| Compound | Space group | System | Functional | Result | lab value |
|---|---|---|---|---|---|
| CsYMo2O8 | P-3m1, trigonal | - | r2SCAN | density 3.51 g/cm³; energy above competing phases 20 meV/atom; cohesive energy 5.86 eV/atom | - |
| Na3Ni5O10Br2 | P1, triclinic | - | r2SCAN+rVV10 | density 3.97 g/cm³; energy above competing phases 35 meV/atom; cohesive energy 4.18 eV/atom | - |
| La3LuS6 | P2_1/c, monoclinic | no spin | r2SCAN | volume 26.2 Å³/atom | - |
| Ca2OsVO6 | P2_1/c, monoclinic | - | r2SCAN+U | formation energy -2.54 eV/atom | - |
| TlCuZrTe3 | Cmcm, orthorhombic | - | HSEsol | volume 27.3 Å³/atom | - |
| TmScS2 | P-3m1, trigonal | - | PBE | density 5.97 g/cm³; states at Fermi level 0.62 per eV per atom | - |
| Li3Pd4Sn11 | Amm2, orthorhombic | - | r2SCAN | net magnetic moment 0.00 μB/atom | - |
| Fe2PdBr8 | C2/m | - | r2SCAN+U+rVV10 | net magnetic moment 0.00 μB/atom | - |
| BaAuF | P4/nmm, tetragonal | - | PBE | computed least direct gap 1.82 eV | - |
| HfZrN2 | P6_3/mmc, hexagonal | - | r2SCAN | density 10.40 g/cm³; energy above competing phases -54 meV/atom; cohesive energy 7.38 eV/atom; states at Fermi level 0.06 per eV per atom | - |
| V4O7 | P-1 | - | r2SCAN+U | largest atomic moment 1.43 μB; magnetisation 0.63 T; lead of parallel spins over the best other order 7 meV per magnetic atom | - |
| Rb2NiF4 | I4/mmm, tetragonal | - | r2SCAN+U | volume 16.4 Å³/atom | - |
| As2S3IBr2 | P1 | - | r2SCAN+D4 | computed band gap 0.42 eV | - |
| lutetium tantalate (LuTaO4) | P2_1, monoclinic | - | PBE | density 9.77 g/cm³; energy above competing phases 64 meV/atom; cohesive energy 7.28 eV/atom | LuTaO4 (phase not stated): density = 9.75 g/cm³ |
| (PBr3)(P4O9) | R3m, rhombohedral | - | r2SCAN+D4 | net magnetic moment 0.00 μB/atom | - |
| Mg2CrV2O6 | C2, monoclinic | - | r2SCAN+rVV10 | density 4.59 g/cm³; cohesive energy 5.79 eV/atom | - |